Simulation summary

Calculations on triclinic Cl5LiSn2 [P1, triclinic] with r2SCAN-L yield a computed direct gap E_g,dir of 2.896 eV.